{"compound": "bixbyite In2O3", "space_group": "Ia-3", "system": "La on In's site, C2-symmetric In site, charge +2", "method": "DFT (PBEsol)", "remark": "rough, as an atom is too loosely held to be harmonic", "La–O bond-stretching force constant (2 nearest O neighbours) [eV/Å²]": 6.4, "spring constant for stretching between lanthanum and the 3rd to 4th closest oxygen atoms [eV/Å²]": 5.6, "bond-stretching force constant k between La and its 5th through 6th closest O atoms [eV/Å²]": 6.4}